Simulation summary

[r²SCAN] SnTiO4 (space group I-4m2): bulk over shear modulus = 3.62, longitudinal sound speed = 7.11 km/s, transverse sound speed = 3.19 km/s, mean sound speed = 3.60 km/s, Debye temperature = 461 K, minimum lattice thermal conductivity = 1.4 W/(m K)
[r²SCAN] Pt6CoV (space group P4/mmm): nearest neighbours (Pt–Pt) = 2.72 Å, nearest neighbours (V–Pt) = 2.73 Å, nearest neighbours (Co–Pt) = 2.75 Å
[r²SCAN] GaInPd (space group Pnma): bulk modulus = 104 GPa
[r²SCAN] TiEuF6 (space group Fm-3m): formation energy = -3.9 eV per atom